{"formula": "defect chalcopyrite HgGa₂Se₄", "case": "+3% [001] uniaxial strain", "xc": "DFT-PBEsol", "electron effective mass [electron masses]": 0.10}
{"formula": "C₆Br₄S₄", "sg": "P2₁/c", "xc": "DFT (LDA)", "calculated band gap [eV]": 1.07}
{"formula": "Ir₈Ag", "sg": "I4/mmm", "xc": "DFT-PBEsol", "lowest optical phonon at the zone centre (negative if imaginary) [cm⁻¹]": -75.74}
{"formula": "Ca₆In₂O", "sg": "Fm3̄m", "xc": "DFT-PBEsol", "formation energy [eV per atom]": -0.92}